bare (111) face of copper, reaction [C4H9S]* + Hf(MeCp)2Me2 → Me* + [C4H9S]Hf(MeCp)2Me (Hf(MeCp)2Me2 = dimethylbis(methylcyclopentadienyl)hafnium) at a full inhibitor layer of butanethiol (bound by BuSH → C4H9S* + ½ H2; 6.1 per nm²), less one molecule per cell,, 1.48 nm² supercell, gas pressure 10 Pa / transition-state theory on r2SCAN+rVV10 (remark: not checked against measurements; an inhibitor lifts off the surface, over an unknown barrier; from a constrained structure, not a true saddle; with estimated vibrations) / log10 of the prefactor of the reaction from the adsorbed state in s⁻¹ (250 °C): 12.2 / log10 of the rate constant of the reaction from the adsorbed state in s⁻¹ (250 °C): -27.3
a-HfO2 slab with 6.7 surface OH per nm², reaction O-H* + Hf(NMe2)4 → O-Hf(NMe2)3* + HNMe2 (Hf(NMe2)4 = tetrakis(dimethylamido)hafnium) at a full inhibitor layer of CF3C2H4SH (bound by CF3C2H4SH + OH* → C3H4SF3* + H2O; 3.3 per nm²), 1.19 nm² supercell, gas pressure 10 Pa / transition-state theory on rev-vdW-DF2//r2SCAN+rVV10 (remark: not checked against measurements; an unconfirmed saddle; one patch of a glass that a learned potential made; with estimated vibrations) / Arrhenius activation energy of the reaction from the adsorbed state (250 °C): 0.88 eV / log10 of the rate constant of the reaction from the adsorbed state in s⁻¹ (250 °C): -1.3 / log10 of the reverse rate constant in s⁻¹ (250 °C): 10.7 / log10 of the reaction probability per collision (250 °C): -14.8
pristine (100) surface of TiN, reaction 2 PC4H10O3* → PC4H10O2* + PC4H9O3* + HO* at a full inhibitor layer of butylphosphonic acid (bound by BuPO3H2 → PC4H10O3* + ½ H2; 5.6 per nm²), A = 1.78 nm² per cell / rev-vdW-DF2//r2SCAN+rVV10 (remark: r2SCAN+rVV10 missed its lab check on layers' densities and losses) / activation barrier: 2.65 eV
a-SiO2 slab with 4.1 surface OH per nm², Si(NCO)4 adsorbed on a full inhibitor layer of (dimethylamino)trimethylsilane (bound by SiMe3(NMe2) + H* → SiC3H9* + C2H7N; 2.8 per nm²), less one molecule per cell,, A = 1.45 nm² per cell / transition-state theory on HSE06-D3(BJ)//r2SCAN+rVV10 (remark: not checked against measurements; one patch of a glass that a learned potential made; the slab has a lower form; with estimated vibrations) / Arrhenius activation energy of molecular desorption (250 °C): 0.81 eV / log10 of the rate constant of molecular desorption in s⁻¹ (150 °C): 8.1 / log10 of the rate constant of molecular desorption in s⁻¹ (250 °C): 10.0 / log10 of the rate constant of molecular desorption in s⁻¹ (350 °C): 11.2
bare Ru(0001), tricarbonyl(trimethylenemethane)ruthenium adsorbed on a full inhibitor layer of FC6H4NH2 (bound by FC6H4NH2 → C6H5NF* + ½ H2; 2.5 per nm²), 1.57 nm² cell / transition-state theory on optB88-vdW//r2SCAN+rVV10 (remark: not checked against measurements; with estimated vibrations) / Arrhenius activation energy of molecular desorption (250 °C): 0.68 eV / log10 of the rate constant of molecular desorption in s⁻¹ (150 °C): 9.4 / log10 of the rate constant of molecular desorption in s⁻¹ (250 °C): 11.0 / log10 of the rate constant of molecular desorption in s⁻¹ (350 °C): 12.0
amorphous WO3 with 4.1 OH per nm² (a model of tungsten's native oxide), carrying the product of O-H* + Ru(C6H6)(chd) → O-Ru(C6H6)(chd·H)*, reaction Ru(C6H6)(chd·H)* + H2 → RuH(C6H6)* + chd·H2, 1.46 nm² cell / ωB97M-V//r2SCAN+rVV10 (remark: not checked against measurements; one patch of a glass that a learned potential made) / reaction energy (from the separated reactants to the separated products): 0.00 eV
bare (110) face of tungsten, reaction Al(iBu)3 → C12H26Al* + H* (by C-H scission; Al(iBu)3 = triisobutylaluminium) at a full inhibitor layer of butanethiol (bound by BuSH → C4H9S* + ½ H2; 6.1 per nm²), less one molecule per cell,, 1.48 nm² supercell, gas pressure 10 Pa / transition-state theory on rev-vdW-DF2//r2SCAN+rVV10 (remark: not checked against measurements; an unconfirmed saddle; the reference layer relaxed to a lower form; with estimated vibrations) / Arrhenius activation energy of the reaction from the adsorbed state (250 °C): 1.11 eV / log10 of the rate constant of the reaction from the adsorbed state in s⁻¹ (250 °C): 1.1 / log10 of the reverse rate constant in s⁻¹ (250 °C): 9.1 / log10 of the reaction probability per collision (250 °C): -13.1
bare Mo(110), reaction MoF6 → MoF6* (between the inhibitors) at a full inhibitor layer of butanal (bound by butanal → C4H7O* + ½ H2; 5.9 per nm²), less one molecule per cell,, 1.54 nm² cell / rev-vdW-DF2//r2SCAN+rVV10 (remark: not checked against measurements; the top may be a constrained point on the way into the layer) / transition-state energy (relative to the separated reactants): -0.77 eV